First-principles data

## N on O's site with added H near the interface of amorphous HfO2 on amorphous InGa3Zn2O8, 0.6 Å into the amorphous InGa3Zn2O8 from interface 1
HSE06 results
remark: one site in one model; includes a wider rearrangement of the stack; an unsure charge correction; the passivant doesn't stay bonded at the defect; not checked against measurements
binding energy (positive if bound) relative to interstitial H 4.9 Å into the amorphous InGa3Zn2O8 (Fermi level at the VBM of amorphous InGa3Zn2O8): -0.33 eV
binding energy (positive if bound) relative to interstitial H 4.9 Å into the amorphous InGa3Zn2O8 (Fermi level at mid-gap of amorphous InGa3Zn2O8): -0.33 eV